Within DFT (r2SCAN), MgZnSi2O6 (space group C2/c) is found to have a hole effective mass m$_h$* at 29° from the (001) normal of 6.7 m0, a hole effective mass along [010] of 7.0 m0 and a hole mass 6° off [10$\bar{1}$] of 12 m0.